r²SCAN predicts that orthorhombic Sc₄BiTe₃ in Pmmm has a mean atomic volume of 26 Å3/atom. SevenNet-l3i5 (machine-learned potential) gives Cd2HgZn2Se5 in R3m an elastic stiffness coefficient c44 of 13.66 GPa, a ν_VRH of 0.350, a polycrystalline P-wave velocity of 3.473 km s⁻¹, a transverse acoustic velocity v_T in polycrystalline form of 1.670 km s⁻¹ and a Debye temperature Θ_D from the average sound velocity of 185.1 K. Stillinger-Weber (force field) predicts that trigonal Hg₄Zn₂S₃Te₃ in P3m1 has an elastic stiffness coefficient c44 of 19.44 GPa, a ν_VRH of 0.345, a polycrystalline P-wave velocity of 3.448 km s⁻¹, a transverse acoustic velocity v_T in polycrystalline form of 1.676 km s⁻¹ and a Debye temperature Θ_D from the average sound velocity of 186.0 K. PBEsol gives tetragonal CrNiPd₆ in P4/mmm (remark: not the ground state; doubtful) an elastic stiffness coefficient c13 of 165.1 GPa, an elastic stiffness coefficient c33 of 252.7 GPa, an elastic stiffness coefficient c44 of 104.6 GPa, a max. atomic spin moment m_s of 2.617 μB, a ν_VRH of 0.332 and a polycrystalline P-wave velocity of 5.135 km s⁻¹.